Calculated properties

r²SCAN gives a Zn atom (bonded to 4 O; 2.78 Å from the defect) at interstitial H (charge -1; as a hydroxyl; nearest metals Zn at 2.5 Å, In at 2.6 Å, In at 2.8 Å, Zn at 2.8 Å and In at 3.5 Å) in amorphous oxide of In and Zn in the atomic ratio 1:1 (remark: such values missed their lab check; a learned potential made the glass; it may ionize in a larger cell; metals trap two of the electrons, and in HSE06 such forms are almost never as stable as charge +1; includes a lasting rearrangement of the glass) a quadrupole coupling C_Q of ⁶⁷Zn of -22.4 MHz and a field-gradient asymmetry η of 0.50.